DFT results

PtNi3Si4 (Pmc21), +2% uniaxial strain along [100] | LAK | N(E) within ~0.4 eV of E_F: 0.248 states/eV per atom
WMo3Te8 (Pm) | rev-vdW-DF2 | N(E) within ~0.4 eV of E_F: 0.347 states/eV per atom
HfZrTi2Si2Ge2 (Pm), under biaxial strain of -1% in the (100) plane | GGA-PBEsol | N(E) within ~0.4 eV of E_F: 0.377 states/eV per atom
VMo3Ge4Si4 (Imm2), under biaxial strain of +1.2% in the (001) plane | LDA | N(E) within ~0.4 eV of E_F: 0.310 states/eV per atom